Computed values

## Ga4AlP2As3 (Imm2)
DFT (r2SCAN) results
energy of formation: -0.51 eV per atom

## CuAg9 (Pmmm, no. 47)
DFT (LDA) results
remark: doubtful: it includes the strain energy of another functional's geometry
energy of formation: 0.07 eV per atom

## Ti2CeB2 (I4/mmm, no. 139)
hybrid DFT (HSE06) results
remark: doubtful: it includes the strain energy of another functional's geometry
energy of formation: -0.29 eV per atom

## GaAlTa4 (Cmmm, no. 65)
DFT (LDA) results
energy of formation: -0.12 eV per atom

## BiCa3ClBr2 (P4/mmm, no. 123)
DFT (PBEsol) results
energy of formation: -1.76 eV per atom

## Ce4CuPt3In2 (Amm2)
PET-OMat-S (machine-learned potential) results
energy of formation: -0.84 eV per atom

## MoAu4 (I4/m)
DFT (r2SCAN) results
energy of formation: 0.30 eV per atom

## Y6AsP4Bi (C2/m, no. 12)
hybrid DFT (HSE06) results
remark: doubtful: it includes the strain energy of another functional's geometry
energy of formation: -1.68 eV per atom

## Sn2BiScSr2O9 (Cmmm, no. 65)
DFT (LDA) results
remark: doubtful: it includes the strain energy of another functional's geometry
energy of formation: -2.52 eV per atom

## ZrLaNO2 (Pmma, no. 51)
DFT (PBEsol) results
energy of formation: -2.75 eV per atom

## MoZrS4 (C2/m, no. 12)
DFT (LDA) results
remark: doubtful: it includes the strain energy of another functional's geometry
energy of formation: -1.16 eV per atom

## Mg2Ga (C2/m)
DFT (PBEsol) results
energy of formation: -0.08 eV per atom
experiment: Mg2Ga (P-62c): formation enthalpy -35.1 kJ/mol (referred to solid Mg and solid Ga)

## La2Sb4O8BrCl (I4/mmm, no. 139)
DFT (PBEsol) results
energy of formation: -2.06 eV per atom

## Sn2CdMg3S6 (P4mm, no. 99)
MACE-MPA-0 (machine-learned potential) results
remark: doubtful: it includes the strain energy of another functional's geometry
energy of formation: -0.62 eV per atom

## TiTcNiAl (F-43m)
PET-OMat-S (machine-learned potential) results
energy of formation: -0.53 eV per atom

## CoFeB2 (Amm2, no. 38)
PET-OMat-S (machine-learned potential) results
energy of formation: -0.36 eV per atom

## MnCu2Pt2 (R-3m, no. 166)
r2SCAN+rVV10 results
remark: not the ground state
energy of formation: -0.05 eV per atom

## Sn2AuCuCa (P1, no. 1)
r2SCAN+D3(BJ) results
remark: doubtful: it includes the strain energy of another functional's geometry
energy of formation: -0.42 eV per atom

## PbMgSeTe (Pmn21)
DFT (r2SCAN) results
energy of formation: -0.90 eV per atom

## Ca3Sr3As4N2 (P-62m, no. 189)
PET-OMAD-S+D3(BJ) (machine-learned potential) results
energy of formation: -0.87 eV per atom

## Ag4IrNiAl6 (P4mm)
SevenNet-l3i5 (machine-learned potential) results
energy of formation: -0.35 eV per atom

## pseudocubic Si3P4 (P-43m)
SCAN results
energy of formation: -0.14 eV per atom

## NbW2AgAl5 (C2)
MACE-MPA-0 (machine-learned potential) results
energy of formation: -0.04 eV per atom

## Lu4CTe3 (Cmmm, no. 65)
DFT (PBEsol) results
energy of formation: -1.00 eV per atom

## Mo2CrO8 (P-3m1, no. 164)
r2SCAN+rVV10 results
energy of formation: -2.04 eV per atom

## NiCoTa (Cmcm, no. 63)
SCAN+rVV10 results
energy of formation: -0.22 eV per atom

## SnSr2S3 (C2/c, no. 15)
DFT (PBEsol) results
energy of formation: -1.60 eV per atom

## La2Ir4GaPb3 (P-4m2)
DFT (LDA) results
energy of formation: -0.25 eV per atom

## FeMnYSi2 (C2, no. 5)
optPBE-vdW results
remark: doubtful: it includes the strain energy of another functional's geometry
energy of formation: -0.60 eV per atom

## Sn2ZnMgAs4 (Ama2, no. 40)
WC results
remark: doubtful: it includes the strain energy of another functional's geometry
energy of formation: -0.16 eV per atom

## Al2FeZr4O (P-3m1, no. 164)
DFT (PBEsol) results
energy of formation: -0.79 eV per atom

## Mo2HfSe2Te4 (P3m1, no. 156)
hybrid DFT (HSE06) results
remark: doubtful: it includes the strain energy of another functional's geometry
energy of formation: -0.66 eV per atom